Computed values

formula & method & remark & heat of reaction at 298 K (ΔH) [eV] \\
\hline
the reaction Mo((CH3)3CN)2(N(CH3)2)2(g) + 8 H2O(g) → Mo(s) + 2 CH3C(CH2)CH3(g) + 4 CO2(g) + 15 H2(g) + 2 N2(g) & ωB97M(2) with measured sublimation enthalpies & the same calculation in ωB97M-V missed its lab check & 4.66 \\